Task: estimate the r2SCAN+rVV10 result for Bi₅La₃Ti (P6₃/mcm).
Answer: density 9.43 g/cm³, energy above competing phases -19 meV/atom, cohesive energy 4.34 eV/atom and states at Fermi level 0.33 per eV per atom

Task: estimate the DFT-r2SCAN result for Y2Fe2Si2B (Cm).
Answer: density 5.00 g/cm³, cohesive energy 5.01 eV/atom and states at Fermi level 0.469 per eV per atom